Computed values

| formula | system | method | remark | result |
|---|---|---|---|---|
| aqueous cleavage of the Si-C bond of SiF-CH2 at a corner of the cage Si4(CH2)6, whose other corners bear H (a cluster model of SiC) by OH⁻ | 3 extra explicit H2O, [etchant] = 1 M, associative pathway | ωB97M-V/SMD//B3LYP-D4 | this method missed its lab check | Gibbs energy of the reactant complex relative to the separated reactants (25 °C) 34.9 kJ/mol; Gibbs energy of the first transition state relative to the separated reactants (Si-O forms, 25 °C) 81.9 kJ/mol; Gibbs energy of the intermediate relative to the separated reactants (adduct, 25 °C) 53.6 kJ/mol; Gibbs energy of the second transition state relative to the separated reactants (Si-C breaks and H transfer, 25 °C) 118.1 kJ/mol; Gibbs energy of the product complex relative to the separated reactants (25 °C) -77.8 kJ/mol |
| a-InZnO (In:Zn = 1:1) | In atom (bonded to 5 O; to 6 O without the defect; 2.61 Å from the defect) at an O vacancy (charge +2; the missing O was bonded to 3 In; nearest metals In at 1.9 Å, In at 2.1 Å, In at 2.6 Å, Zn at 2.9 Å and Zn at 3.3 Å) | DFT (r2SCAN) | such values missed their lab check, which had only other elements; a learned potential made the glass | quadrupole coupling C_Q of ¹¹⁵In -167 MHz; field-gradient asymmetry η 0.22 |
| monoclinic hafnia | interstitial B (B<sub>i</sub>), spin-1/2 center with charge +2 and roughly C1 symmetry | DD-PBE0 on HSE06 geometries | this charge is never the stable one | net spin on all the B atoms 0.50 electrons; net spin on all the Hf atoms 0.16 electrons; net spin on all the O atoms 0.34 electrons |
| H-transfer step from adsorbed CHCHCHCHCCHC to the Ru(10-11) surface, CHCHCHCHCCHC* → CHCCHCHCCHC* + H* | - | rev-vdW-DF2 | this method missed its lab check; close to its periodic image, so may depend on the cell's size | activation barrier from the adsorbed reactant 0.28 eV |
| bilayer In<sub>2</sub>S<sub>3</sub> in the α-In<sub>2</sub>Se<sub>3</sub> structure with oppositely polarized layers (tetrahedral sides inward, AcBbA BcCaB stacking) | site order bottom to top, uppercase = anion, symmetric double-gate doping, T<sub>el</sub> = 300 K, fixed ions, ΔV = V<sub>vac</sub>(top) − V<sub>vac</sub>(bottom), each extrapolated to the midplane of the outermost atoms | rev-vdW-DF2 with spin-orbit coupling | the same calculation in r2SCAN+rVV10 missed its lab check | electrostatic potential step with 3×10¹³ holes per cm² 1.7 mV; electrostatic potential step with 1×10¹³ holes per cm² 3.0 mV; electrostatic potential step with 0.3×10¹³ holes per cm² 5.7 mV; electrostatic potential step with no carriers 10.4 mV; electrostatic potential step with 0.3×10¹³ electrons per cm² 8.7 mV; electrostatic potential step with 1×10¹³ electrons per cm² 5.2 mV |
| vitreous TiO<sub>2</sub> | one Ne atom, at the bottleneck of one simulation cell, within a ring of 7 Ti and 7 O, centered 1.62 Å from the nearest atom of the unperturbed glass, shortest contact Ne···O 2.18 Å | PBE0-D3(BJ) on r²SCAN+rVV10 geometries | not checked against measurements; a learned potential made the glass; bonds of the glass change; the barrier is only a lower bound for its path | barrier to permeation (highest point of the easiest path through the glass, relative to the free gas) 2.29 eV; barrier to diffusion (highest point of the easiest path through the glass, relative to the lowest site) 1.93 eV |
| Σ61 (954)[-111] symmetric tilt grain boundary in bcc Ta | - | PBEsol+SOC + Landauer transport | the same calculation in r2SCAN missed its lab check; may depend on the cell's size | specific resistance 0.514 fΩ m²; mean electron reflection probability 47.5 %; Landauer conductance per area 0.9252 ×10¹⁵ S/m² |
| surface decomposition of SiF<sub>4</sub>* to SiF<sub>3</sub>* + F* on the Si termination of NbSi<sub>2</sub>(10-12) | - | optB88-vdW//rev-vdW-DF2 | not checked against measurements | reaction energy (each species adsorbed separately) -0.26 eV |